First-principles data

ordered MoSSe₀.₅Te₀.₅ (space group Cm, monoclinic), freestanding sheet, 2 ML
functional: PBE+D3(BJ)
remark: doubtful
CBM depth below vacuum: 3.44 eV

Bi₂O₂Se(101) (space group I4/mmm, tetragonal), slab thickness = 3.7 Å
functional: PBE
CBM depth below vacuum: 3.45 eV

trigonal In₂S₃ (space group P3̄m1, trigonal), freestanding sheet, 3 ML
functional: PBE+D3(BJ)
CBM depth below vacuum: 5.98 eV

ordered InP₀.₄As₀.₂Sb₀.₄(112̄0) (space group R3m, rhombohedral), slab thickness = 6.5 Å
functional: PBEsol
CBM depth below vacuum: 4.56 eV

HfGeO₄(100) (space group Cmmm, orthorhombic), slab thickness = 9.8 Å
functional: optB88-vdW
CBM depth below vacuum: 7.21 eV

rhombohedral Bi2Se3 (space group R-3m), sheet, 2 layers
functional: PBE+D3(BJ)
CBM depth below vacuum: 5.06 eV

wurtzite CuCl(101̄0), slab thickness = 13.3 Å
functional: PBE
CBM depth below vacuum: 4.21 eV

In₂GaP₃(100) (space group Imm2, orthorhombic), slab thickness = 4.0 Å
functional: LDA
CBM depth below vacuum: 3.93 eV

PbSe, film, in (001) orientation,, t ≈ 9 Å, outermost Pb atoms replaced with Mg
functional: MS2
CBM depth below vacuum: 4.50 eV

ordered Ge₀.₅Si₀.₅O₂(100) (space group Cmmm, orthorhombic), slab thickness = 12.1 Å
functional: PBEsol
CBM depth below vacuum: 5.23 eV

Mg₂OsH₆(111) (space group Fm3̄m, cubic), slab thickness = 11.5 Å
functional: PBEsol
CBM depth below vacuum: 1.96 eV

MgZnO2 (space group R-3m), (11-20) surface, 7.5 Å film
functional: PBEsol
CBM depth below vacuum: 3.82 eV

GaTe (space group R3m), sheet, 1 layer
functional: rev-vdW-DF2
CBM depth below vacuum: 4.04 eV

ordered Mg₀.₂₅Zn₀.₇₅O(112̄0) (space group R3m, rhombohedral), slab thickness = 4.8 Å
functional: PBE
CBM depth below vacuum: 3.81 eV

alpha-LiGaO2 (space group R-3m), (11-20) surface, 4.4 Å film
functional: PBEsol
CBM depth below vacuum: 3.48 eV

Sb2Se3 (space group Pnma), sheet, 4 layers
functional: HSE06
CBM depth below vacuum: 4.12 eV
experimental value: Sb2Se3 (Pnma): electron affinity 4.15 eV

Hg₂ZnSTe₂(010) (space group Imm2, orthorhombic), slab thickness = 8.8 Å
functional: PBEsol
CBM depth below vacuum: 4.37 eV

Na2MgCl4 (space group Pbam), (100) surface, 10.3 Å film
functional: PBEsol
CBM depth below vacuum: 2.83 eV

Si2GeSn (space group P3m1), (11-20) surface, 8.1 Å film, hydrogen-capped
functional: PBEsol
CBM depth below vacuum: 3.42 eV

chalcopyrite AgGaS₂(110), slab thickness = 8.2 Å
functional: PBE0@PBE
CBM depth below vacuum: 3.79 eV

Al2PSb (space group P3m1), (11-20) surface, 6.1 Å film
functional: r²SCAN
CBM depth below vacuum: 4.50 eV

Bi₂S₃, freestanding sheet
functional: LAK
CBM depth below vacuum: 5.16 eV

LiSbSe₂(010) (space group Cm, monoclinic), slab thickness = 8.4 Å
functional: LDA
CBM depth below vacuum: 4.84 eV

YIn₂N₃(010) (space group Immm, orthorhombic), slab thickness = 9.6 Å
functional: SCAN
CBM depth below vacuum: 3.39 eV

GaAlSb2 (space group R3m), (11-20) surface, 8.6 Å film
functional: PBE
CBM depth below vacuum: 3.99 eV

CdI2-type HfS₂, freestanding sheet, 1L
functional: LDA
CBM depth below vacuum: 5.39 eV

beta-HgS(110), slab thickness = 8.3 Å
functional: PBEsol
CBM depth below vacuum: 4.83 eV

α-Ga2O3 (space group R-3c), (0001) surface, 9.0 Å film
functional: PBEsol
CBM depth below vacuum: 4.06 eV
experimental value: Ga2O3 (β): electron affinity 4 eV (bulk)

3R-MoSSe, freestanding sheet, 1L
functional: r²SCAN+rVV10
remark: doubtful
CBM depth below vacuum: 4.43 eV

Bi₂NbVO₈(100) (space group I4̄m2, tetragonal), slab thickness = 3.7 Å
functional: r²SCAN
CBM depth below vacuum: 3.89 eV

CdGeSe₂ (space group R3m, rhombohedral), freestanding sheet, 1L
functional: HSE06@PBE
remark: doubtful
CBM depth below vacuum: 5.52 eV

Cu₃In₂AlO₆(100) (space group C2/m, monoclinic), slab thickness = 15.2 Å
functional: r²SCAN+rVV10
CBM depth below vacuum: 4.35 eV